{"formula": "IrIn(100) surface", "sg": "C2/m", "case": "d_slab = 6.5 Å", "xc": "MS-PBEl", "remark": "doubtful: it includes the strain energy of another functional's geometry", "γ_surf [J m⁻²]": 0.9}
{"formula": "TiSiGe", "sg": "Fdd2", "case": "(010) surface, 10.8 Å film", "xc": "PET-OMat-S (machine-learned potential)", "γ_surf [J m⁻²]": 1.5}
{"formula": "CoNi2(0001) surface", "sg": "P-3m1", "case": "d_slab = 12.0 Å", "xc": "rVV10", "remark": "doubtful: it includes the strain energy of another functional's geometry", "γ_surf [J m⁻²]": 2.0}
{"formula": "SrIn8(100) surface", "sg": "I4/mmm", "case": "d_slab = 19.6 Å", "xc": "PBEsol", "remark": "doubtful: the cells may differ in a second way, such as a distortion that only some of them made, so their differences needn't come from the stated change", "γ_surf [J m⁻²]": 0.5}
{"formula": "Cd3Zn2S2Te3", "sg": "Imm2", "case": "(100) surface, 8.6 Å film", "xc": "LDA", "remark": "doubtful: it includes the strain energy of another functional's geometry", "γ_surf [J m⁻²]": 0.4}
{"formula": "SrAu2Al2", "sg": "P4/nmm", "case": "(100) surface, 6.7 Å film", "xc": "PBEsol", "γ_surf [J m⁻²]": 1.0}
{"formula": "HfVO4(100) surface", "sg": "C2/m", "case": "d_slab = 18.1 Å", "xc": "MACE-MPA-0 (machine-learned potential)", "γ_surf [J m⁻²]": 0.9}
{"formula": "La8Ag2Al", "sg": "C2/m", "case": "(110) surface, 14.8 Å film", "xc": "PET-OMAD-S (machine-learned potential)", "γ_surf [J m⁻²]": 0.8}